compound & functional & r(Si-F), leaving ligand, reactant geometry [Å] & sum of Wiberg-Mayer bond orders to the leaving ligand & relaxed force constant of the bond that breaks [N/m] & atoms-in-molecules (AIM) charge on the leaving ligand in the reactant [e] & non-ZPE-corrected dissociation energy to fragments in their unrelaxed geometries [kJ/mol] \\
\hline
gas-phase reaction SiF3(OiPr) → SiF2(OiPr) + F & PBE0-D3(BJ) & 1.575 & 0.68 & 580 & -0.85 & 668 \\
the gas-phase reaction SiF3(OEt) → SiF2(OEt) + F & PBE0-D3(BJ) & 1.574 & 0.68 & 584 & -0.85 & 667 \\
gas-phase reaction SiF(OH)3 → Si(OH)3 + F & PBE0-D3(BJ) & 1.584 & 0.65 & 547 & -0.86 & 671 \\